Computed values

Q: What does DFT (r2SCAN) give for Sr2CeMnO6 [P21/c]?
A: The net magnetic moment μ is 0.00 μ_B/atom.

Task: estimate the DFT (r2SCAN) result for Ga₂Sr₃N₄ [C2/c].
Answer: net magnetic moment μ 0.00 μ_B/atom

Task: estimate the DFT (r2SCAN) result for tetragonal lithium metaborate.
Answer: net magnetic moment μ 0.00 μ_B/atom

Task: estimate the DFT (r2SCAN) result for Mo₁₂Zn₇Cu₈O₄₈ [P1] (remark: the magnetic order is undecided).
Answer: net magnetic moment μ 0.03 μ_B/atom

Task: estimate the DFT (r2SCAN) result for Au₇LaBa₄F₃₂ [P1].
Answer: net magnetic moment μ 0.00 μ_B/atom

Task: estimate the DFT (r2SCAN) result for NiMn₃ [Pmm2] (remark: the magnetic order is undecided).
Answer: net magnetic moment μ 0.00 μ_B/atom

Task: estimate the DFT (r2SCAN) result for Pd2PtBi [Pmma].
Answer: net magnetic moment μ 0.00 μ_B/atom

Q: What does HSE06+D3 give for Bi₃AsTe₆ [R3m]?
A: The net magnetic moment μ is 0.00 μ_B/atom.

Task: estimate the DFT (r2SCAN) result for FeSc24Se23S24 [P1].
Answer: net magnetic moment μ 0.00 μ_B/atom

Q: What does r²SCAN+rVV10 give for Au₃AgRb₂I₈ [C2/c]?
A: The net magnetic moment μ is 0.00 μ_B/atom.

Task: estimate the DFT (r2SCAN) result for AlCl3 [Cmcm].
Answer: net magnetic moment μ 0.00 μ_B/atom

Task: estimate the DFT (r2SCAN) result for In₂TiZr₉ [P4/mmm].
Answer: net magnetic moment μ 0.00 μ_B/atom

Q: What does DFT (r2SCAN) give for TaSbO₅ [C2/c]?
A: The net magnetic moment μ is 0.00 μ_B/atom.

Task: estimate the r²SCAN+rVV10 result for Nb₃TaSe₂ [C2/m].
Answer: net magnetic moment μ 0.00 μ_B/atom

Task: estimate the DFT (r2SCAN) result for filled skutterudite SnCo₄Sb₁₂.
Answer: net magnetic moment μ 0.00 μ_B/atom

Task: estimate the rev-vdW-DF2 result for Ta₃SeI₃Br₄ [P3m1].
Answer: net magnetic moment μ 0.00 μ_B/atom